DFT results

Within HSE06 ΔSCF on r²SCAN+rVV10 geometries, a Cl atom (bonded to Si of the surface) of reacted ClF3 (split into Cl (on Si) and 3 × F (on Si)) on Si(100)-(2×1), with one OH and one H on each dimer, and every OH on the same side of the row (coverage 0.85 per nm²) (remark: not checked against measurements; other products may be lower) is found to have a core-level Cl 2p3/2 binding-energy shift (relative to Cl bonded to 3 F in gaseous ClF3) of -8.93 eV.
a free-standing (211) slab of antipolar orthorhombic (Pbca) HfO2 with 5 cation layers (bare slab, lateral cell dimensions optimized, areas based on the original cut, indices in the 10.0 × 5.2 × 5.0 Å basis) was studied in LDA on r²SCAN+rVV10 geometries (remark: not checked against measurements), where its surface energy (mean of both faces) equals 1.45 J/m2, its energy relative to the bulk monoclinic (P21/c) phase equals 432.4 meV per cation, its energy of the crystal that it was cut from relative to the bulk monoclinic (P21/c) phase equals 28.9 meV per cation and its magnitude of the difference between its faces' vacuum levels equals 0.00 eV.
Within rev-vdW-DF2, HCl* on Al/Rh-terminated RhAl(110) (remark: this method missed its lab check; some starts fell apart, so it may be short-lived) is found to have an adsorption energy (negative if bound) of -0.25 eV.
AlBr/Mo(111) was studied in rev-vdW-DF2 (remark: this method missed its lab check on binding energies; some starts fell apart, so it may be short-lived), where its harmonic free energy of adsorption at 10 Pa (200 °C) equals -2.42 eV, its harmonic free energy of adsorption at 10 Pa (300 °C) equals -2.18 eV and its harmonic free energy of adsorption at 10 Pa (400 °C) equals -1.94 eV.
Within r2SCAN, an O atom (bonded to 2 In and 1 Ga; 2.73 Å from the defect) at an O vacancy (charge +2; the missing O was bonded to 1 In, 1 Ga and 1 Zn; nearest metals In at 2.3 Å, Zn at 2.4 Å, Ga at 2.8 Å, In at 3.1 Å and Ga at 3.4 Å) in amorphous InGaZnO4 of low density (5.24 g/cm³) (remark: not checked against measurements; a learned potential made the glass; without the cell's charged background, about 0.2 eV higher per unit of positive charge; with the core hole its sign may differ) is found to have an initial-state O 1s binding-energy shift (relative to its element's mean in the defect-free film) of 0.52 eV and an initial-state O 1s binding-energy shift (relative to the same atom without the defect) of 0.73 eV.
Within PBEsol, the band of the O-H stretch of hydrogen-bonded OH bonded to Si (the lower in wavenumber of 2 such; 7 modes per cell) on α-quartz SiO2(0001) with 9.7 geminal silanols per nm² (supercell cross-section 1.4 nm²) is found to have a mean length of the stretching bonds of 1.000 Å.
Within RPBE + a wind-force scattering model, the Zr solute–vacancy exchange jump into a neighboring Ru site of ruthenium metal (space group P6_3/mmc, No. 194) (2.7 Å hop along (1, 1, 0) in fractional coordinates) (remark: the same calculation in r2SCAN missed its lab check; its sign is often wrong in transition metals) is found to have an electron-wind coefficient K, the wind's effective charge times the resistivity (negative if pushed along the electron flow) (current along the jump) of 57 μΩ cm.
A copper substitutional in iridium (space group Fm-3m, No. 225) was studied in PBEsol + defect scattering theory, where its residual resistivity in the dilute limit equals 3.55 μΩ cm per at.%.
SiH2F(a) → SiHF(a) + H(a) on the Si-terminated (112) face of the tetragonal polymorph of MoSi2 was studied in harmonic transition-state theory on RPBE//rev-vdW-DF2 (remark: the path may rise further; only an estimate, as no saddle converged), where its log10 of the forward rate constant in s⁻¹ (200 °C) equals 4.8, its log10 of the forward rate constant in s⁻¹ (300 °C) equals 6.1, its log10 of the forward rate constant in s⁻¹ (400 °C) equals 7.0 and its log10 of the backward rate constant in s⁻¹ (300 °C, per site at unit coverages) equals 5.2.
Within r²SCAN with a full core hole, an O atom (neighbours In at 2.08 Å (which has 5 O), In at 2.12 Å (6 O), In at 2.14 Å (6 O)) in In2O3 in the amorphous phase (undefected host, quenched structure no. 2, broadening width 1 eV, energies corrected to reproduce the experimental peak in ZnO) (remark: such values missed their lab check; a learned potential made the glass) is found to have an onset of the O K-edge absorption (where the cross-section reaches 0.25 Mb) of 531.13 eV, a centroid of the O K-edge absorption (over 528 to 548 eV) of 538.03 eV, a peak energy of the O K-edge absorption (1st of 2 peaks) of 532.5 eV and a peak energy of the O K-edge absorption (2nd of 2 peaks) of 537.8 eV.